DFT results

## C at the Rh(111)/TiN(111) coincidence interface with N-terminated TiN, one solute atom per 1.00 nm², matched at 16:13 surface cells, rotated by 13.9°, TiN strained by -0.4% and -0.4%
r2SCAN results
remark: not checked against measurements; an idealized interface, with no sites tried inside the TiN
min E_seg vs. interstitial solute in bulk Rh (E_seg < 0: segregation favored): -0.14 eV

## C solute atom at the [001] symmetric tilt Σ5 (210) grain boundary in face-centred cubic Rh, one solute atom per 0.81 nm²
PBEsol results
remark: the same calculation in r2SCAN missed its lab check
min E_seg vs. interstitial solute in bulk Rh (E_seg < 0: segregation favored): -1.09 eV

## C at the Rh/β-Si3N4 coincidence phase boundary, (111) plane of Rh against (0001) plane of β-Si3N4, one solute atom per 1.56 nm², matched at 25:3 surface cells, rotated by 30°, Si3N4 strained by 2% and 2%
PBEsol results
remark: not checked against measurements; an idealized interface, with no sites tried inside the Si3N4
min E_seg vs. interstitial solute in bulk Rh (E_seg < 0: segregation favored): -0.85 eV

## O at the Rh(111)/TaN(0001) coincidence interface with Ta-terminated WC-type TaN, one solute atom per 1.00 nm², matched at 16:13 surface cells, rotated by 13.9°, TaN strained by 1.5% and 1.5%
RPBE results
remark: not checked against measurements; an idealized interface, with no sites tried inside the TaN
min E_seg vs. interstitial solute in bulk Rh (E_seg < 0: segregation favored): -3.54 eV

## O at the coincidence interface of Rh(111) with O-terminated α-quartz SiO2(0001), one solute atom per 0.81 nm², matched at 13:4 surface cells, rotated by 13.9°, SiO2 strained by -1.5% and -1.5%
PBEsol results
remark: not checked against measurements; an idealized interface, with no sites tried inside the SiO2
min E_seg vs. interstitial solute in bulk Rh (E_seg < 0: segregation favored): -2.29 eV

## H solute at the Rh(111)∥bcc-Ta(110) CSL interface, one solute atom per 0.75 nm², matched at 6:5 surface cells, rotated by 19.5°, Ta strained by -0.4% and -2.4%
r2SCAN results
remark: not checked against measurements; an idealized interface, with no sites tried inside the Ta
min E_seg vs. interstitial solute in bulk Rh (E_seg < 0: segregation favored): -0.15 eV

## N at the coincidence interface of Rh(111) with N-terminated wurtzite AlN(000-1), substituting on the most open Rh site, one solute atom per 0.75 nm², matched at 4:3 surface cells, rotated by 30°, AlN strained by -0.1% and -0.1%
r2SCAN results
remark: not checked against measurements; an idealized interface, with no sites tried inside the AlN; the solute relaxes over 1 Å off that site
E_seg relative to an interstitial site in bulk Rh (negative if bound): -0.63 eV